In2SSe [No. 156], two-dimensional (2D) nanosheet, 3 monolayers by HSE06 hybrid DFT (remark: doubtful) -> electron affinity 4.47 eV
rock-salt CaO [Fm-3m], (001) surface, 7.2 Å film by DFT (PBEsol) -> electron affinity 1.16 eV; vs lab value: CaO (Fm-3m): electron affinity 1 eV
SSeSn [No. 186], two-dimensional (2D) nanosheet, 2 monolayers by optB86b-vdW (remark: doubtful) -> electron affinity 5.70 eV
(110)-oriented Ge7Si surface [No. 12], 13.0 Å layer with hydrogen surface passivation by DFT (PBEsol) -> electron affinity 3.92 eV